Calculated properties

We ran RPBE on S diffusion along the Σ9 (221)[1-10] symmetric tilt grain boundary in fcc Cu (remark: the same calculation in r2SCAN missed its lab check) and found that its substitutional sulfur energy relative to the most stable sulfur state there is 0.00 eV, its energy of substitutional S paired with an Cu-site vacancy, relative to the lowest-energy S state there is 0.29 eV and its energy of interstitial or interstitialcy S above the most favourable S configuration there is 0.25 eV.
When S diffusion in bulk fcc Rh is calculated with PBEsol (remark: the same calculation in r2SCAN missed its lab check), the substitutional sulfur energy relative to the most stable sulfur state there is 0.00 eV, the energy of substitutional S paired with an Rh-site vacancy, relative to the lowest-energy S state there is 1.40 eV and the energy of interstitial or interstitialcy S above the most favourable S configuration there is 1.03 eV.
We ran PBEsol on intergranular diffusion of S along the Σ9 (221)[11̄0] symmetric tilt boundary in fcc Ag (remark: the same calculation in r2SCAN missed its lab check) and found that its substitutional sulfur energy relative to the most stable sulfur state there is 0.00 eV, its energy of substitutional S paired with an Ag-site vacancy, relative to the lowest-energy S state there is 0.34 eV and its energy of interstitial or interstitialcy S above the most favourable S configuration there is 0.17 eV.